1. beta-quartz germanium(IV) oxide: PBE conduction-band effective mass 0.38 mₑ
2. CsRbAgSbCl₆ in F4̄3m, #216: TPSS conduction-band effective mass 0.36 mₑ
3. BiF<sub>10</sub>P in #2, +3% (010) biaxial strain: PBE+D3(BJ) conduction-band effective mass 1.92 mₑ
4. B<sub>3</sub>Ba<sub>3</sub>CdF<sub>3</sub>Mg<sub>2</sub>O<sub>9</sub> in #146: PBE+D3 conduction-band effective mass 0.53 mₑ
5. Sr2ZrTiO6 in P4/mmm: PBE (remark: doubtful) conduction-band effective mass 0.70 mₑ
6. Bi<sub>2</sub>GeSb<sub>2</sub>Te<sub>7</sub> in #156: vdW-DF-cx (remark: doubtful: the gap is so narrow that the bands may be inverted) conduction-band effective mass 0.12 mₑ
7. Mo<sub>3</sub>S<sub>4</sub>Te<sub>4</sub>W in #6, -1.5% (001) biaxial strain: rev-vdW-DF2 (remark: doubtful) conduction-band effective mass 0.56 mₑ
8. C<sub>4</sub>Si<sub>3</sub>Zr in #156: PBE conduction-band effective mass 1.35 mₑ
9. Al3P2As in I-4m2: PBE (remark: doubtful) conduction-band effective mass 0.33 mₑ
10. Al<sub>4</sub>GaP<sub>5</sub> in #44: PBEsol (remark: doubtful) conduction-band effective mass 0.33 mₑ
11. AlBiO<sub>6</sub>Pb<sub>2</sub> in #225: GLLB-SC (remark: doubtful: the differences between the cells may be largely numerical noise or rounding) conduction-band effective mass 0.31 mₑ
12. H<sub>2</sub>O<sub>3</sub>Se in #1: rev-vdW-DF2 conduction-band effective mass 1.18 mₑ
13. BiLi<sub>2</sub>NbO<sub>6</sub> in #148, +1% (0001) biaxial strain: PW91 conduction-band effective mass 0.73 mₑ
14. BrClK<sub>2</sub> in #166, +1% (0001) biaxial strain: LDA conduction-band effective mass 0.38 mₑ
15. Ge<sub>4</sub>SSe<sub>2</sub>Te in #6: LDA conduction-band effective mass 0.19 mₑ
16. CO<sub>6</sub>Si<sub>2</sub> in #21, pressurized to 5 GPa: AM05 conduction-band effective mass 0.72 mₑ
17. Cl<sub>2</sub>Li<sub>5</sub>PS<sub>4</sub> in #38, uniaxial [010] strain of +0.75%: r2SCAN conduction-band effective mass 1.18 mₑ
18. GeO<sub>4</sub>Ti in #216: PBE (remark: doubtful) conduction-band effective mass 3.52 mₑ
19. O<sub>9</sub>Pb<sub>3</sub>Ti<sub>2</sub>Zr in #25, +2% (001) biaxial strain: r2SCAN (remark: doubtful) conduction-band effective mass 1.23 mₑ
20. B<sub>2</sub>GaN<sub>2</sub>P in #156, same cell size and shape as AlB<sub>2</sub>N<sub>2</sub>P: PBE (remark: doubtful) conduction-band effective mass 0.43 mₑ
21. MgCdSnGeO6 in R3, +2% uniaxial strain along [1-100], other dimensions held: r2SCAN conduction-band effective mass 0.25 mₑ
22. CdGe2I6 in P-3m1: rev-vdW-DF2 conduction-band effective mass 0.63 mₑ
23. Al<sub>2</sub>LaO<sub>6</sub>Y in #155, uniaxial [0001] strain of -1.2%: vdW-DF-cx conduction-band effective mass 1.33 mₑ
24. cinnabar-type mercury(II) telluride: r2SCAN conduction-band effective mass 0.45 mₑ; vs expt.: HgTe (F-43m): electron mass = 0.029 m_e (5.1e+17 carriers per cm³, 300 K, at Fermi level, degenerate n-type, transverse magnetic field thermopower)